r2SCAN+rVV10 gives La3Se2S (Immm) a states at the Fermi level per eV per atom of its element (La 5d) of 0.83, a states at the Fermi level per eV per atom of its element (La 4f) of 0.21, a states at the Fermi level per eV per atom of its element (Se 4p) of 0.065 and a states at the Fermi level per eV per atom of its element (S 3p) of 0.061.